Within HSE06 ΔSCF on r²SCAN+rVV10 geometries, an F atom (in F5W; bonded to W, and to Al of the surface; F-W 2.12 Å, F-surface Al 1.78 Å) of reacted WF6 (split into F5W (on Al and O) and F (on Al)) on bare amorphous Al2O3 substrate (surface coverage 0.90 nm⁻²) (remark: not checked against measurements; one small patch, and a learned potential made the glass; other products may be lower; less sure, as electrons probably drifted into a level that the hole pulls down) is found to have a F 1s binding energy shift relative to F bonded to W in gas-phase WF6 of -0.75 eV.